Simulation summary

r²SCAN+rVV10 run on an NbOI2-type monolayer of HfOF2, in a form with no polar shift, on its own relaxed lattice (remark: not checked against measurements; it has no polar well) finished: relative energy (polar phase set to zero) = 0.0 meV per 8-atom cell
r²SCAN+rVV10 run on monolayer TiOCl₂ in the NbOI₂ structure, in a form with the cell's two metals shifted opposite ways, on the polar form's lattice (remark: not checked against measurements) finished: relative energy (polar phase set to zero) = -2.05 meV per 8-atom cell
HSE06 on r²SCAN+rVV10 geometries run on monolayer NbOCl₂ in the NbOI₂ structure, at -1% biaxial strain, in a form with no polar shift, on the polar form's lattice (remark: not checked against measurements) finished: relative energy (polar phase set to zero) = 26.49 meV per 8-atom cell